{"formula": "Bi2Se3O10", "sg": "C2/c", "case": "-2.4% biaxial strain in the (001) plane", "xc": "PET-MAD-S 1.6 (machine-learned potential)", "energy relative to the unstrained cell [meV/atom]": 3.876, "mean in-plane stress, positive in tension [GPa]": -1.832}
{"formula": "nichromite (NiCr2O4)", "case": "+3% (001) biaxial strain", "xc": "MACE-MPA-0 (machine-learned potential)", "energy relative to the unstrained cell [meV/atom]": 16.96, "mean in-plane stress, positive in tension [GPa]": 8.473}
{"formula": "10H-ZnS", "sg": "#186", "case": "-1.2% uniaxial deformation along [0001]", "xc": "Stillinger-Weber (force field)", "energy relative to the unstrained cell [meV/atom]": 0.572, "uniaxial stress, positive in tension [GPa]": -0.804}
{"formula": "Ag3Cu3Sn2", "sg": "#38", "case": "-0.8% (001) biaxial strain", "xc": "GGA-PBEsol", "remark": "doubtful", "energy relative to the unstrained cell [meV/atom]": 1.020}